Simulation summary

| crystal | case | functional | remark | coverage-induced shift of the transition-state energy from its clean-surface value, both relative to the gas phase [eV] |
|---|---|---|---|---|
| HI* dissociation into H* and I* on N(CH<sub>3</sub>)<sub>2</sub>-covered Mo(110) (N(CH<sub>3</sub>)<sub>2</sub> coverage 4.5 nm⁻²) | lateral cell area: 1.12 nm² | RPBE//rev-vdW-DF2 | the layer rearranges into a higher form than its reference, and a lower one may exist; the clean surface was searched harder than the layer; the saddle is mainly another motion than the bond's breaking; the clean surface's value is doubtful | 1.14 |